First-principles data

| Compound | Symmetry | Theory | Electron effective mass along a direction 8° from the reciprocal axis c* [m₀] | Effective electron mass at 8° to the a direction [m₀] | Electron m* (∥ b) [m₀] |
|---|---|---|---|---|---|
| SnGeO3 | P21/c | r2SCAN+rVV10 | 0.49 | 0.51 | 0.93 |